Calculated properties

## CoPS₄ (C2/m, #12)
rVV10 results
bulk modulus: 50 GPa

## CuTe₄Zn₃ (P4̄3m, #215), (110) in-plane biaxial strain of -1%
DFT (PBEsol) results
remark: without LO-TO splitting
highest zone-center phonon frequency: 193 cm-1